Computed values

HfCrFeAl [F-43m] was studied in GGA-PBEsol, where its calculated E_LUMO − E_HOMO equals 0.098 eV.
Within GGA-PBEsol, VAu3 [P4/nmm] is found to have an elastic stiffness constant C33 of 191.6 GPa, an elastic stiffness constant C44 of 75.54 GPa and a Hill-averaged Poisson ratio of 0.410.
Within r²SCAN, the (0 0 1) face of VW2 [I4/mmm] (4.6 Å thick) is found to have a specific surface energy of 4.3 J m-2.
A slab cut parallel to the (10-10) plane of Zr8NO2 (≈12-Å-thick layer, indices in the ordered crystal's lattice basis) was studied in GGA-PBEsol, where its work function φ equals 3.2 eV.
Sc12SbAsSe10 [C2/m] was studied in PET-OMat-S (machine-learned potential), where its arithmetic mean of the Voigt and Reuss shear moduli equals 35.27 GPa, its E_Hill equals 91.58 GPa, its highest zone-center phonon frequency of the computed cell equals 259.8 cm-1, its mixing enthalpy with respect to C2/m Sc6AsSe5 and C2/m Sc6SbSe5 equals 1.235 meV/atom, its Hill-averaged Poisson ratio equals 0.298 and its polycrystalline P-wave velocity equals 4.947 km s⁻¹.
V_N[0] in Ca2NI [P63/mmc] (32-atom supercell) was studied in DFT-LDA (remark: doubtful), where its total spin moment ms of the cell equals 0.000 Bohr magnetons and its maximum spin magnetic moment on a single atom equals 0.000 Bohr magnetons.
The (0001) face of PtPd3Bi8 [R-3] (3.9 Å thick) was studied in HISS, where its calculated energy band gap equals 0.0 eV.
V substituting for Ti (6-fold site) in Ti5PdSb2 [C2/c] (1 in 20) was studied in GGA-PBEsol, where its density of states N(E) averaged over approximately EF ± 0.4 eV equals 1.169 states/eV per atom.
The (0001) face of Mg2In7 [P-31m] (14.4 Å thick) was studied in HSE, where its work function φ equals 4.1 eV.
Within HSE06+D3(BJ), Hf3PtS4Se4 [Cm] is found to have a calculated max. energy gap near EF of 1.275 eV and a calculated E_LUMO − E_HOMO of 1.275 eV.
Mg2FeGa3 [P63/mmc] was studied in PBEsol+SOC, where its density of states N(E) averaged over approximately EF ± 0.4 eV equals 0.573 states/eV per atom, its maximum spin magnetic moment on a single atom equals 0.999 Bohr magnetons and its magnitude of the largest atomic orbital magnetic moment equals 0.019 Bohr magnetons.
PbGeP2O8 [C2/c] was studied in vdW-DF3-opt1, where its calculated max. energy gap near EF equals 3.967 eV and its calculated E_LUMO − E_HOMO equals 3.967 eV.